Sc₆(CN₂)₃N₄ in C2/m, no. 12 was studied in r2SCAN, where its shear elastic modulus equals 65 GPa and its elastic modulus equals 170 GPa.
Within r2SCAN, Ti₂W₇N₁₀ in I4/mmm, no. 139 is found to have a shear elastic modulus of 226 GPa and an elastic modulus of 556 GPa.
RbAu₅ in P6/mmm, no. 191 was studied in r2SCAN, where its shear elastic modulus equals 28 GPa and its elastic modulus equals 76 GPa.
Within r²SCAN+rVV10, Cs₂HgCd₂Te₄ in Ibam, no. 72 is found to have a shear elastic modulus of 10 GPa and an elastic modulus of 26 GPa.
Within r²SCAN+rVV10, SnGeF₄ in P2₁, no. 4 is found to have a shear elastic modulus of 14 GPa and an elastic modulus of 34 GPa.
Zr2VSi2 in P4/mbm was studied in r2SCAN, where its shear elastic modulus equals 99 GPa and its elastic modulus equals 242 GPa.
Nb₆O₁₃ in C2/m, no. 12 was studied in r2SCAN, where its shear elastic modulus equals 55 GPa and its elastic modulus equals 150 GPa.
Within r2SCAN, MgNb₁₂PbSi₄C₆ in P-6, no. 174 is found to have a shear elastic modulus of 94 GPa and an elastic modulus of 242 GPa.
Sc₄Zr₂SiN₈ in C2/m, no. 12 was studied in r2SCAN, where its shear elastic modulus equals 151 GPa and its elastic modulus equals 367 GPa.
CuMgSiPN₄ in I-4, no. 82 was studied in r2SCAN, where its shear elastic modulus equals 110 GPa and its elastic modulus equals 279 GPa.
BaLaAlTiO6 in P4bm was studied in PBEsol, where its shear elastic modulus equals 111 GPa and its elastic modulus equals 278 GPa.
Ba4Ga3TcO12 in Im-3m was studied in r2SCAN, where its shear elastic modulus equals 82 GPa and its elastic modulus equals 208 GPa.